Simulation summary

Pt₆Ni₂Sr₄Si₃Ge₅ (#42)
functional: HSE
energy of mixing ΔE_mix (reference states: Sr₂NiPt₃Si₄ and Sr₂NiPt₃Ge₄, both in space group P-4m2): 1.543 meV per atom

As₂SSe₂ (#12)
functional: DFT-LDA
theoretical largest spacing between adjacent energy levels near the Fermi level: 0.491 eV
theoretical energy of the lowest unoccupied state relative to the highest occupied state: 0.491 eV
observed: As2SSe2 (amorphous): optical gap = 1.62 eV (298 K, glass; edge at 15% transmission, 0.178 cm thick (absorption about 8 cm-1), optical transmission)

InAgGeO₄ (#82), (100)-oriented surface, film 8.1 angstroms in thickness
functional: GGA-PBEsol
surface energy γ: 0.72 J m-2

Rb2LiLuCl6 (Fm-3m), neutral Lu vacancy, 40-atom cell
functional: GGA-PBEsol
net spin magnetization integrated over the cell: 1 Bohr magnetons
max. atomic spin moment ms: 0.202 Bohr magnetons

W2AgCuAl8 (P312), neutral Al vacancy (next to 1 Ag, 8 Al, 1 Cu and 2 W), 36-atom cell
functional: GGA-PBEsol
density of states N(E) averaged over approximately EF ± 0.4 eV: 0.522 states/eV per atom

Sc₈C₃Se₃O (#166), phosphorus at the carbon position (PC), substituted fraction x = 1/6
functional: SCAN+rVV10
density of states N(E) averaged over approximately EF ± 0.4 eV: 0.368 states/eV per atom

LaTaO4 (I41/a), (001) surface, 11.5 Å film
functional: vdW-DF2
electron affinity (EA): 3.13 eV

TiS2 (I41/amd), Gd substituting for Ti, 1 in 8
functional: MS-B86bl
remark: doubtful
net spin magnetization integrated over the cell: 6.64 Bohr magnetons
max. atomic spin moment ms: 6.802 Bohr magnetons